Computed values

PET-OMAD-S (machine-learned potential) run on Ga2AlN3 (space group #44) (remark: without LO-TO splitting) finished: highest phonon wavenumber at q = 0 (without LO–TO splitting) = 689 cm-1
vdW-DF2 run on BiZnSrNa (space group #216), lattice fixed to that of NaSrHgBi (remark: without LO-TO splitting) finished: highest phonon wavenumber at q = 0 (without LO–TO splitting) = 103 cm-1
r2SCAN run on GaZnAu2In (space group #156) (remark: without LO-TO splitting) finished: highest phonon wavenumber at q = 0 (without LO–TO splitting) = 158 cm-1
PET-OMat-S (machine-learned potential) run on Nb2CSi (space group #31) (remark: without LO-TO splitting) finished: highest phonon wavenumber at q = 0 (without LO–TO splitting) = 662 cm-1
r2SCAN+D3(BJ) run on SbF3 (Swarts reagent) (space group #40) (remark: without LO-TO splitting) finished: highest phonon wavenumber at q = 0 (without LO–TO splitting) = 576 cm-1
MACE-MPA-0 (machine-learned potential) run on VSb2 (space group I4/mcm) (remark: without LO-TO splitting) finished: highest phonon wavenumber at q = 0 (without LO–TO splitting) = 195 cm-1
AM05 run on Al2CuSc (space group #123) (remark: without LO-TO splitting) finished: highest phonon wavenumber at q = 0 (without LO–TO splitting) = 366 cm-1
r2SCAN run on BeZn2S3 (space group Imm2) (remark: without LO-TO splitting) finished: highest phonon wavenumber at q = 0 (without LO–TO splitting) = 535 cm-1